- InGaAsSb (space group R3m), using the InGaPSb cell parameters: PET-OMat-S (machine-learned potential) lowest zone-center optical phonon frequency (negative if imaginary) 35.16 1/cm
- NbMo₃Se₈ (space group Pmm2), (001) in-plane biaxial strain of -2.25%: LAK calculated bandgap 0.0 eV
- Cu₂In₂S₃Se (space group C2), (001) in-plane biaxial strain of -1.5%: hybrid DFT (HSE06) calculated bandgap 0.7 eV; vs experimental value: CuInS1.5Se0.5 (alloy, I-42d): band gap = 1.3 eV (film, spray pyrolysis)
- Al₃Ta₃N₈ (space group Pm): HSE06@PBE calculated bandgap 3.2 eV